First-principles data

Formula & Method & Result \\
\hline
Σ3(111) grain boundary in Ir with N at interstitial site 1 & PET-MAD (a learned potential) & segregation energy normalised per defect -0.87 eV; grain-boundary energy γ_GB -2.11 J/m^2; volume expansion per unit boundary area 1.09 Å \\
a Σ9(114) grain boundary in Cu with S for its tight atom & PET-MAD (a learned potential) & segregation energy normalised per defect 0.261 eV; grain-boundary energy γ_GB 0.839 J/m^2; volume expansion per unit boundary area 0.877 Å \\
Σ9(114) grain boundary in Mo with substitutional O at the loose site & DFT (r2SCAN) & segregation energy normalised per defect -2.56 eV; grain-boundary energy γ_GB 0.168 J/m^2; volume expansion per unit boundary area 0.530 Å \\
a (10-13) grain boundary in Ru with its roomy atom taken out and its tight atom taken out, in a 2-fold cell & DFT (r2SCAN) & segregation energy normalised per defect -0.325 eV; grain-boundary energy γ_GB 2.58 J/m^2; volume expansion per unit boundary area 0.588 Å; specific resistance γ_R 0.6159 fΩ m² \\